We ran PBEsol+DMFT on post-perovskite CaRuO₃ and found that its largest long-lived d-shell local moment in the paramagnetic state is 1.545 μ_B and its instantaneous d-shell moment (maximum over sites) is 1.982 μ_B.
When C2 Nb1 V2 in R3̄m is calculated with PBEsol+DMFT, the largest long-lived d-shell local moment in the paramagnetic state is 0.140 μ_B, the instantaneous d-shell moment (maximum over sites) is 1.770 μ_B and the effective mass enhancement is 1.206.
When Ga1 Nb1 Pd1 in Fmm2 is calculated with PBEsol+DMFT, the largest long-lived d-shell local moment in the paramagnetic state is 0.067 μ_B, the instantaneous d-shell moment (maximum over sites) is 1.740 μ_B and the effective mass enhancement is 1.087.
We ran PBEsol+DMFT on Ca1 O3 Pd1 in P6₃22 and found that its largest long-lived d-shell local moment in the paramagnetic state is 0.000 μ_B and its instantaneous d-shell moment (maximum over sites) is 1.104 μ_B.
We ran PBEsol+DMFT on Mn3 Ti1 V2 in P4/mmm (lattice fixed to that of TiNb₂Mn₃) and found that its largest long-lived d-shell local moment in the paramagnetic state is 0.412 μ_B, its instantaneous d-shell moment (maximum over sites) is 2.104 μ_B and its effective mass enhancement is 1.470.
We ran PBEsol+DMFT on As1 Ba1 Mo1 O6 in P312 and found that its largest long-lived d-shell local moment in the paramagnetic state is 0.774 μ_B and its instantaneous d-shell moment (maximum over sites) is 1.633 μ_B.
When Ni1 W2 in I4/mcm is calculated with PBEsol+DMFT, the largest long-lived d-shell local moment in the paramagnetic state is 0.106 μ_B, the instantaneous d-shell moment (maximum over sites) is 1.095 μ_B and the effective mass enhancement is 1.111.
We ran PBEsol+DMFT on As1 Ge1 Te2 Ti2 in P4̄m2 and found that its largest long-lived d-shell local moment in the paramagnetic state is 0.101 μ_B, its instantaneous d-shell moment (maximum over sites) is 1.614 μ_B and its effective mass enhancement is 1.153.
We ran PBEsol+DMFT on Ga2 Ni1 S4 in C2/m and found that its largest long-lived d-shell local moment in the paramagnetic state is 1.772 μ_B and its instantaneous d-shell moment (maximum over sites) is 1.848 μ_B.
When V4SiS8 in F-43m is calculated with PBEsol+DMFT, the largest long-lived d-shell local moment in the paramagnetic state is 0.618 μ_B, the instantaneous d-shell moment (maximum over sites) is 1.879 μ_B and the effective mass enhancement is 1.755.
We ran PBEsol+DMFT on MnPt2Ga in Fm-3m and found that its largest long-lived d-shell local moment in the paramagnetic state is 3.865 μ_B and its instantaneous d-shell moment (maximum over sites) is 3.971 μ_B.
When Ni1 Ta1 in P4/nmm is calculated with PBEsol+DMFT, the largest long-lived d-shell local moment in the paramagnetic state is 0.022 μ_B, the instantaneous d-shell moment (maximum over sites) is 1.041 μ_B and the effective mass enhancement is 1.107.